- gaseous Ga(C5Me5)Me2, name: dimethyl(pentamethylcyclopentadienyl)gallium: binary-encounter-Bethe (BEB) theory on Hartree-Fock orbitals with an ωB97M-V threshold (remark: not checked against measurements) electron-impact TICS at 8 eV 0.387 Å², electron-impact TICS at 10 eV 1.50 Å², electron-impact TICS at 12 eV 2.70 Å², electron-impact TICS at 15 eV 5.22 Å², electron-impact TICS at 20 eV 12.4 Å², electron-impact TICS at 30 eV 22.8 Å²
- SrAl2H2 (P-3m1), r2SCAN structure: r²SCAN average carrier speed at the Fermi level 5.37 ×10⁵ m/s
- YAl₃N₄ (Cm, #8), substitutional Mo on the Y site, an ordered alloy, with the pure elements as reservoirs: r²SCAN with HSE06 band edges (remark: not checked against measurements) formation energy with the Fermi level at midgap 1.94 eV, equilibrium charge state for a mid-gap Fermi level 2 e
- a-HfO₂ slab with 6.7 surface OH per nm², reaction O-H* + HfCp2Cl2 → O-Hf(C5H5)2Cl* + HCl (HfCp2Cl2 = dichlorobis(cyclopentadienyl)hafnium) at a full inhibitor layer of aniline (bound by aniline + OH* → C6H6N* + H2O; 4.2 per nm²), less one molecule per cell,, 1.19 nm² cell: rev-vdW-DF2//r²SCAN+rVV10 (remark: not checked against measurements; from a constrained structure, not a true saddle; one patch of a glass that a learned potential made) transition-state energy referenced to the reactants at infinite separation 1.00 eV, reaction barrier from the adsorbed state 1.77 eV, transition-state destabilization by the inhibitor (positive if raised), inhibited minus uninhibited surface at their respective best sites 1.34 eV
- gaseous Rh(C4H6), name: (butadiene)rhodium: ωB97M-V//ωB97X-D3(BJ) (remark: not checked against measurements; a ground state's spin is unsure) AEA 0.39 eV, vertical detachment energy of the anion 0.67 eV
- surface-fluorinated β-Ga₂O₃(010), 11.6 F nm⁻², reaction Ga* + 3 F* + Hacnac(g) → Ga vacancy + GaF2(acnac)(g) + HF(g) (acnac = 4-iminopent-2-en-2-olate) at a top Ga atom (originally bonded to 3 F and 2 O), 1.37 nm² cell: RPBE//r²SCAN+rVV10 (remark: r2SCAN+rVV10 missed its lab check on which materials etch; the surface is metastable, as it has a lower form) ΔE_rxn per atom removed (overall reaction) 1.42 eV
- Li and Ga co-doped wurtzite ZnO (25% and 25% of cation sites, respectively), stress-free, one quasi-random Zn24Li12Ga12O48 cell: HSE (remark: the same calculation in r2SCAN+rVV10 missed its lab check) ordinary component of the high-frequency dielectric tensor, E ⊥ c 3.41, high-frequency relative permittivity ε∞ along c 3.46
- single gas-phase pair of neutral He and Cd atoms, lowest electronic state found, classical scattering by the repulsive part of the potential, by centre-of-mass energy: scalar-relativistic Hartree-Fock (remark: not checked against measurements) diffusion cross-section Q⁽¹⁾ at E = 100 eV 1.70 Å², diffusion cross-section Q⁽¹⁾ at E = 300 eV 0.831 Å², diffusion cross-section Q⁽¹⁾ at E = 1000 eV 0.347 Å², diffusion cross-section Q⁽¹⁾ at E = 3000 eV 0.127 Å²